Compound; System; Functional; Remark; ΔE vs. 0.5 SrTiO₃ (perovskite) + 0.5 LaScO₃ (perovskite) [meV per formula unit]
perovskite-type SrTiO₃/LaScO₃ superlattice with (111) interfaces; 2 and 2 cation planes in turn, stress-free; DFT (PBEsol); not checked against measurements; 33.6
perovskite SrTiO₃:La,Sc (4 La_Sr + 4 Sc_Ti per 8 f.u.); one quasi-random cell, stress-free; r²SCAN+rVV10; not checked against measurements; 67.5